Task: estimate the PBE result for trigonal Ag6Au5Sb3 (space group #156) (remark: doubtful).
Answer: average DOS within approximately ±0.4 eV of the Fermi level 0.331 states/eV per atom

Task: estimate the vdW-DF-cx result for hexagonal Mo2NbReS8 (space group #187).
Answer: average DOS within approximately ±0.4 eV of the Fermi level 0.404 states/eV per atom, spin polarisation near the Fermi level 7.45 % and largest on-site spin moment 0.321 μ_B

Q: What does r²SCAN give for simple cubic Sb?
A: The average DOS within approximately ±0.4 eV of the Fermi level is 0.495 states/eV per atom.

Task: estimate the PBEsol result for hexagonal Na2OsS4 (space group #189).
Answer: average DOS within approximately ±0.4 eV of the Fermi level 0.669 states/eV per atom

Task: estimate the PBE+rVV10L result for Al4Ta3C6 (space group R-3m).
Answer: average DOS within approximately ±0.4 eV of the Fermi level 0.212 states/eV per atom

Task: estimate the r²SCAN result for Ni5AgIn6 (space group Pmmm) (+3% shear strain between [100] and [010]).
Answer: average DOS within approximately ±0.4 eV of the Fermi level 0.501 states/eV per atom

Task: estimate the r²SCAN+D4 result for SrCa3Si8 (space group C222) (-2.4% uniaxial strain along [010]).
Answer: average DOS within approximately ±0.4 eV of the Fermi level 0.270 states/eV per atom

Task: estimate the r²SCAN+D3(BJ)-ATM result for trigonal Li13Sn5 (space group #164).
Answer: average DOS within approximately ±0.4 eV of the Fermi level 0.173 states/eV per atom

Task: estimate the PBE result for monoclinic HfN6Zr5 (space group #12) (+1.5% uniaxial strain along [001], other dimensions held).
Answer: average DOS within approximately ±0.4 eV of the Fermi level 0.328 states/eV per atom, E_strained − E_unstrained 3.536 meV atom⁻¹ and longitudinal stress in uniaxial tension (+) or compression (−) 6.676 GPa

Task: estimate the optB86b-vdW result for orthorhombic ordered Ba0.75Sr0.25Si2 (space group #65) (+1.6% biaxial strain in the (001) plane).
Answer: average DOS within approximately ±0.4 eV of the Fermi level 0.500 states/eV per atom

Q: What does PBEsol give for orthorhombic MoNbTe4 (space group #51) (at 2 GPa) (remark: doubtful)?
A: The average DOS within approximately ±0.4 eV of the Fermi level is 0.529 states/eV per atom.

Task: estimate the LDA+U result for hexagonal ordered VW0.5Mo0.5Se4 (space group #187) (on the lattice of V2WMoS8).
Answer: average DOS within approximately ±0.4 eV of the Fermi level 0.145 states/eV per atom, spin polarisation near the Fermi level -25.25 % and largest on-site spin moment 1.089 μ_B

Task: estimate the GFN1-xTB (tight binding) result for trigonal CGeSi2 (space group #156) (-1% biaxial strain in the (0001) plane).
Answer: average DOS within approximately ±0.4 eV of the Fermi level 0.146 states/eV per atom

Q: What does PBEsol give for Ta2W2Se5Te3 (space group P3m1) (-2.25% biaxial strain in the (0001) plane) (remark: doubtful: the average over energy may be far from the value at the Fermi level itself, and can even change the other way)?
A: The average DOS within approximately ±0.4 eV of the Fermi level is 0.441 states/eV per atom.

Q: What does optB88-vdW give for orthorhombic MoSe8TaW2 (space group #25)?
A: The average DOS within approximately ±0.4 eV of the Fermi level is 0.347 states/eV per atom.

Task: estimate the r²SCAN result for monoclinic Ag3Ir2LiO6 (space group #12) (-3% uniaxial strain along [010], other dimensions held).
Answer: average DOS within approximately ±0.4 eV of the Fermi level 0.394 states/eV per atom, spin polarisation near the Fermi level -67.26 % and largest on-site spin moment 0.634 μ_B

Q: What does PBE give for hexagonal Mo3ReS8 (space group #187) (+4.5% shear strain between [1-100] and [11-20])?
A: The average DOS within approximately ±0.4 eV of the Fermi level is 0.257 states/eV per atom.

Q: What does rev-vdW-DF2 give for trigonal Se4Te4VW3 (space group #156)?
A: The average DOS within approximately ±0.4 eV of the Fermi level is 0.216 states/eV per atom, the spin polarisation near the Fermi level is -21.93 % and the largest on-site spin moment is 0.802 μ_B.

Q: What does GFN1-xTB (tight binding) give for orthorhombic ordered Ta0.5Nb0.5WSe4 (space group #25)?
A: The average DOS within approximately ±0.4 eV of the Fermi level is 0.471 states/eV per atom.

Task: estimate the PBEsol result for cubic AgIn5S8 (+2% biaxial strain in the (001) plane) (remark: doubtful).
Answer: average DOS within approximately ±0.4 eV of the Fermi level 0.037 states/eV per atom

Q: What does optB86b-vdW give for orthorhombic MoNTi (space group #22)?
A: The average DOS within approximately ±0.4 eV of the Fermi level is 0.610 states/eV per atom.

Q: What does PBE give for cubic Mn2NiSe4 (space group #227) (-1.5% uniaxial strain along [001]) (remark: doubtful)?
A: The average DOS within approximately ±0.4 eV of the Fermi level is 0.561 states/eV per atom, the spin polarisation near the Fermi level is 19.20 %, the largest on-site spin moment is 3.163 μ_B, the E_strained − E_unstrained is 1.106 meV atom⁻¹ and the longitudinal stress in uniaxial tension (+) or compression (−) is -1.126 GPa.

Task: estimate the PBE result for tetragonal CuFe2O6Sr3 (space group #123).
Answer: average DOS within approximately ±0.4 eV of the Fermi level 0.383 states/eV per atom, spin polarisation near the Fermi level -59.71 % and largest on-site spin moment 3.012 μ_B

Q: What does vdW-DF-cx give for CoAgNi (space group P3m1) (remark: doubtful)?
A: The average DOS within approximately ±0.4 eV of the Fermi level is 1.127 states/eV per atom and the largest on-site spin moment is 1.704 μ_B.